At the HSE level, a V_{O}-V_{O} pair in monoclinic O₂Zr (charge -1, spin 1/2, on the O site with 4 Zr at a mean 2.21 Å and the O site with 4 Zr at a mean 2.21 Å, about Ci symmetry, nucleus: Zr with 7 O at 2.03 to 2.29 Å, 3.93 Å from the atom with the most spin, mean of 2 alike) (remark: hardly checked against measurements for such a metal; much of the isotropic part may be the PAW potential's error; the isotropic part is numerically unsure by about 3 MHz; the orbital term is left out, and may be large; the isotropic part lacks core polarization) shows a ⁹¹Zr isotropic hyperfine coupling constant of -2.71 MHz.